First-principles data

| formula | symmetry | case | functional | remark | result |
|---|---|---|---|---|---|
| ordered In0.75Al0.25As | P-43m | Ge-for-As substitution (Ge_As), chemically ordered alloy | r2SCAN+rVV10 with HSE06 band edges | this method missed its lab check | highest stable charge state 0.00 e; q_min (lowest stable charge state) -1 e |
| gas-phase dissociative ionization e⁻ + ZrF4(NHMe2) → ZrF3(NHMe2)⁺ + F + 2 e⁻ | - | - | B2GP-PLYP-D3(BJ)//ωB97X-D3(BJ) | not checked against measurements | Eth (thermochemical, 0 K) 12.41 eV |
| gas-phase reaction Ru(C2H5)Cp(CO)2 + SiH3OH → Ru(OSiH3)Cp(CO)2 + C2H6 | - | second reactant: a molecular model of a lone silanol, in its smallest model; surface modeled: silica | ωB97X-D3(BJ) | - | length of the reacting Ru–C bond in the first reactant 2.13 angstrom; Mayer bond order of the reacting Ru-C bond in the first reactant 0.91; Hirshfeld stockholder charge of the first reactant's ruthenium atom 0.33 e; r(H-O) for the reacting bond of reactant 2 0.96 angstrom; MBO(H–O) for the reacting bond in the second reactant 0.94 |
| wurtzite GaN | P63mc | P on N's site next to P on N's site, in its lowest form at each charge | HSE06 | not checked against measurements | (2+/0) CTL above the VBM 0.84 eV; pressure dependence of the (+2/0) level above EV, d(ET − EV)/dP 5 meV/GPa; pressure coefficient of EC − ε(+2/0) 33 meV/GPa |
| the aqueous cleavage of the In-As bond of InCl2(H2O)-AsH2 (a cluster model of InAs) by H3PO4 | - | 3 further explicit waters, etchant at 1 mol/L, a path on which the metal first binds the new group | ωB97M-V/SMD//B3LYP-D4 | this method missed its lab check; includes the metal's uptake of water; the metal may hold too few waters | Gibbs free energy of the product complex relative to the separated reactants at 25 °C 22.9 kJ mol⁻¹ |
| reaction NiCp(NO)(g) + 2 SiH3CH3(g) → NiSi2(s) + 1/3 CpH(g) + 2/3 C2H2(g) + HCN(g) + CO(g) + 10/3 H2(g) + 2 CH3(g) | - | - | RPBE//rev-vdW-DF2 | this method missed its lab check, putting depositions too far uphill | ZPE-uncorrected reaction energy (electronic energies only) 4.65 eV; reaction free energy at 200 °C with each gas at 1 bar 0.61 eV; reaction free energy at 300 °C with each gas at 1 bar -0.12 eV; reaction free energy at 400 °C with each gas at 1 bar -0.85 eV |
| aqueous [Ni(C4H2O4)(H2O)5] | - | octahedral, triplet, ligand bound by 1 carboxyl O; ligand, in any protonation state: maleate | B3LYP-D4/C-PCM with no outer waters | - | r(Ni–O_carboxyl) 2.051 angstrom; shortest Ni–O(water) distance 2.086 angstrom; Ni–H2O bond length (max) 2.106 angstrom |
| C atom occupying a grain-boundary interstice in hcp Ru, asymmetric 64° boundary, (8 -9 1 12)/(3 2 -5 -18) | - | MLFF-screened site, rank 3 out of 106 counting from the most stable, areal solute concentration 0.8 atoms/nm² | PBEsol | not checked against measurements | segregation energy E_seg, referenced to the lowest-energy site in bulk Ru (negative means segregation is favorable) -1.62 eV |